{"compound": "NaBaP3O9", "space_group": "P212121", "method": "PBEsol", "formation enthalpy [eV atom⁻¹]": -2.50}
{"compound": "rhombohedral GaF₃", "experiment": "formation enthalpy = -1163 kJ/mol (hexagonal)", "method": "OFR2", "formation enthalpy [eV atom⁻¹]": -2.60}